{"formula": "stepped Rh(211) with one Rh atom at a depth of 0.7 Å replaced by Pd", "xc": "rev-vdW-DF2", "height of Pd above the clean surface's top atoms [Å]": -0.59, "displacement of Pd from the lattice site [Å]": 0.13, "distance from Pd to the nearest Rh [Å]": 2.67, "Bader charge of Pd [e]": -0.10, "largest displacement of a host atom [Å]": 0.04}
{"formula": "Pd in place of one Ni atom 1.4 Å below the Al-terminated NiAl(100) surface", "xc": "rev-vdW-DF2", "height of Pd above the clean surface's top atoms [Å]": -1.00, "displacement of Pd from the lattice site [Å]": 0.36, "distance from Pd to the nearest Al [Å]": 2.49, "distance from Pd to the nearest Ni [Å]": 2.89, "Bader charge of Pd [e]": -2.07, "largest displacement of a host atom [Å]": 0.23}